{"compound": "Zr6PdSb", "space_group": "Pm-3", "method": "DFT (PBEsol)", "remark": "without LO-TO splitting", "highest-frequency Γ mode without LO–TO splitting [cm^-1]": 254}
{"compound": "Ti2Hg", "space_group": "I4/mmm", "method": "DFT (PBEsol)", "remark": "without LO-TO splitting", "highest-frequency Γ mode without LO–TO splitting [cm^-1]": 266}
{"compound": "Ba3OS2", "space_group": "P-3m1", "system": "+0.8% uniaxial strain along [1-100]", "method": "DFT (PBEsol)", "remark": "without LO-TO splitting", "highest-frequency Γ mode without LO–TO splitting [cm^-1]": 293}
{"compound": "In3BSbAs3", "space_group": "R3m", "method": "DFT (PBEsol)", "remark": "without LO-TO splitting", "highest-frequency Γ mode without LO–TO splitting [cm^-1]": 587}
{"compound": "CaRhP", "space_group": "P63/mmc", "method": "DFT (PBEsol)", "remark": "without LO-TO splitting", "highest-frequency Γ mode without LO–TO splitting [cm^-1]": 369}
{"compound": "Cu2ThSb2", "space_group": "P-3m1", "system": "on the lattice of Na2ThSb2", "method": "DFT (PBEsol)", "remark": "without LO-TO splitting", "highest-frequency Γ mode without LO–TO splitting [cm^-1]": 152}
{"compound": "ScMoV4", "space_group": "F-43m", "system": "on the lattice of ScMoCr4", "method": "PET-OMat-S (machine-learned potential)", "remark": "without LO-TO splitting", "highest-frequency Γ mode without LO–TO splitting [cm^-1]": 392}
{"compound": "HfCo3Zn2", "space_group": "P4/mmm", "system": "on the lattice of VCo3Zn2", "method": "PET-OMat-S (machine-learned potential)", "remark": "without LO-TO splitting", "highest-frequency Γ mode without LO–TO splitting [cm^-1]": 279}
{"compound": "Ca2AsPS6", "space_group": "R3", "method": "MACE-MPA-0+D3(BJ) (machine-learned potential)", "remark": "without LO-TO splitting", "highest-frequency Γ mode without LO–TO splitting [cm^-1]": 516}
{"compound": "Ir7Al", "space_group": "Fm-3m", "method": "GFN1-xTB (tight binding)", "remark": "without LO-TO splitting", "highest-frequency Γ mode without LO–TO splitting [cm^-1]": 271}
{"compound": "CuHg2InTeS3", "space_group": "P1", "system": "on the lattice of CuHg2GaTeS3", "method": "r2SCAN meta-GGA", "remark": "without LO-TO splitting", "highest-frequency Γ mode without LO–TO splitting [cm^-1]": 331}
{"compound": "Hf2TiGeO8", "space_group": "Cmmm", "method": "DFT (PBEsol)", "remark": "without LO-TO splitting", "highest-frequency Γ mode without LO–TO splitting [cm^-1]": 799}